We ran SOGGA11 on LiRhSnZr [F4̄3m, no. 216] and found that its calculated largest spacing between adjacent energy levels near the Fermi level is 1.479 eV and its calculated energy gap between occupied and unoccupied states is 1.479 eV.
When the neutral Siᵢ defect in Ge₉Si₃Sn₄ [P1, no. 1] (32-atom supercell, referenced to the pure elements) is calculated with DFT-r2SCAN (remark: doubtful: a label or description may not fit the structure that was computed), the formation enthalpy is 2.6 eV.
When the CdHgSSe (112̄0) surface [P3m1, no. 156] (thickness t = 4.2 Å) is calculated with HSEsol, the calculated minimum direct band gap is 2.603 eV.
When M-type gadolinium orthotantalate [C2/c, no. 15] is calculated with DFT-PBEsol, the minimum interatomic distance is 1.867 Å.
When GeSSe [Pmm2, no. 25] is calculated with rVV10 (remark: doubtful: it relaxed to a cell whose proportions differ from the given one's by over 8%; without LO-TO splitting), the top zone-centre optical mode is 379 cm^-1.
We ran r2SCAN+SOC on the neutral V_C defect (next to 6 Ti) in Al₂C₄TaTi₅ [P3̄m1, no. 164] (48-atom supercell) and found that its DOS within ~0.4 eV of E_F is 0.370 states/eV per atom.
We ran PBEsol+SOC on Co substituting for B in CuBS2 [I-42d] (1 in 10) (remark: doubtful: the moment doesn't fit the electron count, so bands are partly filled on this k-mesh) and found that its total spin moment m_s of the cell is 2.213 μB, its highest spin moment of any atom is 1.684 μB and its largest orbital moment magnitude on any atom is 0.094 μB.
We ran DFT (LDA) on the Ag₂CuInS₄ (1 0 0) surface [I4̄, no. 82] (thickness t = 14.0 Å) and found that its electron work function is 5.4 eV.
We ran r2SCAN+SOC on the Hf_Zr defect (17-fold site) in Ga₃OZr₅ [P6₃/mcm, no. 193] (1 out of 20) and found that its DOS within ~0.4 eV of E_F is 0.546 states/eV per atom.
We ran DFT-PBEsol on the La_Ba defect in Ba₂InO₆W [Fm3̄m, no. 225] (1 out of 8) (remark: doubtful: the average over energy may be far from the value at the Fermi level itself, and can even change the other way) and found that its DOS within ~0.4 eV of E_F is 0.574 states/eV per atom.
When the BaGe₃Rh (1 0 0) surface [I4mm, no. 107] (thickness t = 6.8 Å) is calculated with DFT-HSE06, the electron work function is 3.5 eV.
When the Pt_Ni defect (6-fold site) in AuNi₂Se₃ [P3̄m1, no. 164] (1 out of 12) is calculated with DFT-r2SCAN, the substitutional energy is -0.1 eV.
We ran DFT-PBEsol on the Ag₃Ni₂O₆Pt (0 1 0) surface [C2/m, no. 12] (thickness t = 9.0 Å) and found that its DOS within ~0.2 eV of E_F is 0.394 states/eV per atom, its spin polarisation of the electronic states near the Fermi level is 81.77 % and its highest spin moment of any atom is 1.213 μB.
When the Cl_Se defect in a sheet of platinum(IV) selenide (x_Cl = 12.5%) is calculated with DFT-HSE06 (remark: doubtful), the electron work function is 4.9 eV.
When the Al_Ga defect (site 2 of 3) in Ga₄PdSr₂Zn₃ [C222, no. 21] (1 out of 12) is calculated with DFT-PBEsol, the a is 6.157 Å, the b is 6.160 Å, the unit-cell edge length c is 10.41 Å, the mean dopant-site bond length (CN = 4) is 2.606 Å and the per-atom volume change ΔV/V_0 is -0.036 %.
When Li2Ga22Ge3 [P1] (middle pair) is calculated with DFT-HSE06 (remark: doubtful: it includes the strain energy of another functional's geometry), the pair interaction energy (negative = attractive) is -0.911 eV.
We ran HISS on SSb₃Te₄Y₈ [R3̄m, no. 166] and found that its DOS within ~0.4 eV of E_F is 0.355 states/eV per atom.
When a neutral Hg interstitial in Ag2HgBr2I2 [P2] (28-atom cell) is calculated with DSH (remark: doubtful), the calculated largest spacing between adjacent energy levels near the Fermi level is 2.190 eV.
When the neutral v_C defect (site 4 of 6) in C₂SiV [P3m1, no. 156] (48-atom supercell, referenced to the pure elements) is calculated with DFT-HSE06 (remark: doubtful: it includes the strain energy of another functional's geometry), the formation enthalpy is 2.4 eV.
We ran DFT-PBEsol on As₂CaRhRu [I4̄m2, no. 119] and found that its ΔH_f is -0.7 eV/atom.
We ran MACE-MPA-0 (machine-learned potential) on Ta2AuAl [P4mm] and found that its elastic stiffness constant C11 is 263.1 GPa, its elastic stiffness constant C12 is 132.0 GPa, its elastic stiffness constant C13 is 156.6 GPa, its elastic stiffness constant C33 is 246.6 GPa and its elastic stiffness constant C44 is 41.38 GPa.
When MnMoV₂ [P4/mmm, no. 123] is calculated with DFT-HSE06, the DOS within ~0.4 eV of E_F is 0.459 states/eV per atom.
We ran optB88-vdW on the BaCa₂P₂ (101̄1) surface [P3̄m1, no. 164] (thickness t = 7.2 Å) and found that its calculated bandgap is 1.7 eV.
When the (110) surface of Mg2AuAg [Fm-3m] (11.5 Å film) is calculated with DFT-HSE06, the calculated bandgap is 0.0 eV.
We ran r2SCAN+D3(BJ) on HfV2SnS8 [Pm] and found that its DOS within ~0.4 eV of E_F is 0.361 states/eV per atom, its spin polarisation of the electronic states near the Fermi level is 77.57 % and its highest spin moment of any atom is 1.241 μB.
When Se substituting for Br (5-fold site) in Li2MnBr4 [Cmmm] (1 in 16) is calculated with PBEsol+U, the total spin moment m_s of the cell is 19 μB and the highest spin moment of any atom is 4.600 μB.
We ran optPBE-vdW on the BaS₃Y₂ (101̄0) surface [P3̄m1, no. 164] (thickness t = 13.8 Å) and found that its electron work function is 3.7 eV.
We ran DFT-HSE06 on the neutral Bᵢ defect in Al₈Ca₃Y [P3m1, no. 156] (36-atom supercell) and found that its DOS within ~0.4 eV of E_F is 0.394 states/eV per atom.
When the neutral Zn_Al defect in AlBaPdZn [R3m, no. 160] (32-atom supercell, referenced to the pure elements) is calculated with optB88-vdW (remark: doubtful: it includes the strain energy of another functional's geometry), the formation enthalpy is 0.3 eV.
We ran DFT-r2SCAN on the neutral V_Pd defect (12-fold site) in Pd₅SnY [P4/mmm, no. 123] (28-atom supercell, referenced to the pure elements) and found that its formation enthalpy is 1.8 eV.
We ran DFT-PBEsol on Li2AgScBi2 [Cm] and found that its energy relative to the composition-weighted average of Li₃ScBi₂ and Ag₃ScBi₂ in their P3̄m1 forms is -20.44 meV/atom.
When Pt₈Sn [I4/mmm, no. 139] is calculated with TASK, the DOS within ~0.2 eV of E_F is 0.905 states/eV per atom.